Simulation summary

Fe3GaBi (space group R-3m)
functional: PET-OMat-S (machine-learned potential)
min. optical phonon freq. at Γ (imag. as negative): 66.07 cm-1

tetragonal KLiTe (space group P4/nmm, tetragonal), biaxial ε_∥ = -2%, (001) plane
functional: PBEsol
min. optical phonon freq. at Γ (imag. as negative): 66.84 cm-1

hcp Co (space group P6₃/mmc, hexagonal), at 20 GPa
functional: PET-OMat-S (machine-learned potential)
min. optical phonon freq. at Γ (imag. as negative): 231.0 cm-1

InSe, nanosheet, strained -1% along both in-plane axes
functional: PBE
min. optical phonon freq. at Γ (imag. as negative): 34.11 cm-1

cubic KRbAu₂ (space group Fm3̄m, cubic), -2.4% (001) biaxial strain, out-of-plane dimension fixed
functional: MACE-MPA-0 (machine-learned potential)
min. optical phonon freq. at Γ (imag. as negative): 26.24 cm-1

rhombohedral CdInAlO₄ (space group R3m, rhombohedral), in the unit cell of MgInAlO₄
functional: PBE
min. optical phonon freq. at Γ (imag. as negative): 55.87 cm-1

tetragonal Sc₃AlN₄ (space group I4/mmm, tetragonal), biaxial ε_∥ = -0.5%, (001) plane
functional: PBEsol
min. optical phonon freq. at Γ (imag. as negative): 126.5 cm-1

wurtzite SiGe (space group P6₃mc, hexagonal), biaxial ε_∥ = -0.8%, (0001) plane
functional: GFN1-xTB (tight binding)
min. optical phonon freq. at Γ (imag. as negative): 61.90 cm-1

trigonal GaAlAsSb (space group P3m1, trigonal)
functional: PBEsol
min. optical phonon freq. at Γ (imag. as negative): 45.54 cm-1

hexagonal NiPtAu₂ (space group P6̄m2, hexagonal)
functional: MACE-MPA-0 (machine-learned potential)
min. optical phonon freq. at Γ (imag. as negative): 29.51 cm-1

tetragonal SnSi₅ (space group I4̄m2, tetragonal)
functional: PBEsol
min. optical phonon freq. at Γ (imag. as negative): 81.08 cm-1

ZrTiO4 (space group Cmmm), -0.75% uniaxial strain along [001]
functional: PET-MAD-S 1.6+D3(BJ) (machine-learned potential)
min. optical phonon freq. at Γ (imag. as negative): -176.2 cm-1

cubic Ca₆SnSiN₂ (space group Fm3̄m, cubic)
functional: PBEsol
min. optical phonon freq. at Γ (imag. as negative): 65.52 cm-1

GaNbC2 (space group P63mc), on the lattice of GaVC2
functional: PBE
min. optical phonon freq. at Γ (imag. as negative): 62.93 cm-1

tetragonal TaAs (space group I4₁md, tetragonal), +1% (001) biaxial strain, out-of-plane dimension fixed
functional: MACE-MPA-0 (machine-learned potential)
min. optical phonon freq. at Γ (imag. as negative): 108.0 cm-1

monoclinic Ru₂PdNiSi₄ (space group Pm, monoclinic)
functional: SevenNet-0 (machine-learned potential)
min. optical phonon freq. at Γ (imag. as negative): 90.65 cm-1

orthorhombic InAuAl₂P₄ (space group Pmm2, orthorhombic)
functional: PET-OMAD-S (machine-learned potential)
min. optical phonon freq. at Γ (imag. as negative): 47.14 cm-1

monoclinic HfSiO₄ (space group C2/m, monoclinic), in the unit cell of HfTiO₄
functional: PET-OMat-S (machine-learned potential)
min. optical phonon freq. at Γ (imag. as negative): -266.8 cm-1

monoclinic Hf₃PtS₈ (space group P2/m, monoclinic)
functional: PBE+D3(BJ)
min. optical phonon freq. at Γ (imag. as negative): 40.73 cm-1

cubic NaSbP₂ (space group Fd3̄m, cubic)
functional: SevenNet-l3i5 (machine-learned potential)
min. optical phonon freq. at Γ (imag. as negative): -147.3 cm-1

rutile SnO₂, +3.6% (001) biaxial strain, out-of-plane dimension fixed
functional: PBEsol
min. optical phonon freq. at Γ (imag. as negative): 138.1 cm-1

orthorhombic K₂TaNbSe₆ (space group Pmm2, orthorhombic)
functional: MACE-MPA-0 (machine-learned potential)
min. optical phonon freq. at Γ (imag. as negative): 17.60 cm-1

ScInTiSiO7 (space group P1)
functional: MACE-MPA-0 (machine-learned potential)
min. optical phonon freq. at Γ (imag. as negative): 105.8 cm-1

tetragonal BaCaCd₂O₄ (space group P4/mmm, tetragonal)
functional: SevenNet-0 (machine-learned potential)
min. optical phonon freq. at Γ (imag. as negative): -143.7 cm-1